Calculated properties

Calculations on F substituting for N (next to 3 Hf and 3 Zr) in HfZr2N3 [P-3m1] (1 in 12) with DFT-PBEsol yield a lattice parameter a of 3.223 Å, a unit-cell parameter c of 7.870 Å, a doped-site bond distance d<sub>avg</sub>, averaged over the 6 nearest neighbours of 2.416 Å and a relative variation of the volume per atom of 1.291 %. Calculations on DyPtBi [F-43m] with DFT-r2SCAN yield a net magnetization of 1.63 μ_B/atom. With DFT (LDA), we obtain for a (10-10)-oriented surface of In<sub>6</sub>PN<sub>5</sub> [#157] (10.9 Å slab) an ionization potential (IP) of 5.37 eV. With DFT-PBEsol, we obtain for a (110)-oriented slab of AlAs (~8 Å thick) an EA of 4.35 eV. Calculations on a 2D sheet of WSSe [#164] (2 layers thick) with RPBE yield an EA of 4.15 eV. With PET-OMAD-S (machine-learned potential), we obtain for a neutral S vacancy in Zr2CS MAX phase [P63/mmc] (32-atom cell, from the pure elements) a formation energy E<sub>f</sub> of 4.06 eV. Calculations on a (11-20)-oriented surface of ZnMnSe<sub>2</sub> [#156] (8.1 Å slab) with DFT-PBEsol yield a net magnetization of 1.25 μ_B/atom. Calculations on NiRuGeSi [#31] with DFT-PBEsol (remark: without LO-TO splitting) yield a highest-frequency Γ mode without LO–TO splitting of 476 cm^-1. With DFT-PBEsol, we obtain for a (100)-oriented surface of AuSrSi<sub>3</sub> [#107] (4.4 Å slab) a WF of 4.15 eV. With PET-OMat-S+D3(BJ) (machine-learned potential), we obtain for a neutral vacant B site in c-BAs (As-rich environment, 54 atoms per supercell) a formation energy E<sub>f</sub> of 2.00 eV. Calculations on a (11-20)-oriented surface of ordered CdS<sub>0.5</sub>Se<sub>0.5</sub> [#156] (8.4 Å slab) with PBE+D3(BJ) yield an ionization potential (IP) of 5.94 eV. With DFT-PBE, we obtain for a 2D sheet of NiCaPI [#160] (1L nanosheet) (remark: doubtful) a WF of 5.35 eV.